First-principles data

Within ωB97X-D3(BJ), the gas-phase ligand exchange SnHCl + AlH3 → SnH2 + AlH2Cl is found to have a Sn–Cl bond distance (reacting bond, first reactant) of 2.36 Å, a Sn-Cl Mayer BO (reacting bond, reactant 1) of 0.99, a Hirshfeld partial charge on the Sn atom of the first reactant of 0.39 e, a d(Al–H) of the reacting bond in the second reactant of 1.59 Å, a Mayer bond order (MBO) of the reactive Al–H bond in the second reactant of 0.95 and a Hirshfeld charge on Al in the second reactant of 0.49 e.
Within ωB97X-D3(BJ), the gas-phase proton-transfer reaction SnClF + HF → SnF<sub>2</sub> + HCl is found to have a Sn–Cl bond distance (reacting bond, first reactant) of 2.35 Å, a Sn-Cl Mayer BO (reacting bond, reactant 1) of 1.01, a Hirshfeld partial charge on the Sn atom of the first reactant of 0.57 e, a d(H–F) of the reacting bond in the second reactant of 0.93 Å and a Mayer bond order (MBO) of the reactive H–F bond in the second reactant of 0.97.